DFT-r2SCAN predicts that ZnGeAsP (Cc) (temperature: 300) has a maximum directional lattice thermal conductivity at 300 K from the Boltzmann transport equation with r2SCAN of 23.53 W m⁻¹ K⁻¹, a Tr(κL)/3 of the isotopically pure material at 300 K (BTE, r2SCAN functional) of 23.20 W m⁻¹ K⁻¹, a 4-phonon to total scattering rate ratio τ_4ph⁻¹/τ_tot⁻¹ for heat-carrying modes at 300 K (r2SCAN) of 7 %, a κ-weighted median phonon MFP (r2SCAN, BTE, 300 K) of 247.7 nm, a phononic thermal conductivity κph parallel to the crystallographic a axis at 300 K from the BTE at the r2SCAN level of 22.46 W m⁻¹ K⁻¹ and a b-axis lattice thermal conductivity at 300 K from the Boltzmann transport equation with r2SCAN of 20.89 W m⁻¹ K⁻¹.
DFT-HSE06 gives Zn4TeSe2S (I-42m) a magnetization M of 0.0 μB/atom.